DFT results

| formula | symmetry | case | functional | remark | isotropic ²⁹Si hyperfine coupling a [MHz] | axial ²⁹Si hyperfine coupling b (A∥ = a + 2b) [MHz] |
|---|---|---|---|---|---|---|
| diamond cubic Si | No. 227 | C_Si–Te_Si center, charge +1, spin 1/2, about C3v symmetry, nucleus: Si with 4 Si at 2.36 Å, 9.24 Å from the atom with the most spin, mean of 3 alike | HSE06 hybrid DFT | sensitive to the k-mesh; the isotropic part lacks core polarization | -4.56 | -0.26 |
| 4H-SiC | - | Mg_Si–Ti_Si center, 4H polytype, charge 0, spin 1, on the quasi-cubic site of Si and the quasi-cubic site of Si, about C1 symmetry, nucleus: Si with 4 C at 1.84 to 1.88 Å, 3.78 Å from the atom with the most spin | PBEsol on HSE06 geometries | the ground state is unsure; the isotropic part lacks core polarization | 8.36 | 0.20 |